Simulation summary

Au4InSnSb2 (space group I4/mmm), (100) surface, 5.6 Å film | r²SCAN | work function 4.44 eV
hexagonal ScCoGe(101̄0) (space group P6̄2m), 5.5 Å film | HSE06 (remark: doubtful: the cells may be in different spin or electronic states, so their differences needn't come from the stated change) | work function 3.31 eV
cubic HfMnIr₂(1 1 0) (space group Fm3̄m), 8.9 Å film | PBEsol | work function 4.54 eV
orthorhombic Ni₂GaGe₂(0 1 0) (space group Pmmn), 8.2 Å film | LDA | work function 4.70 eV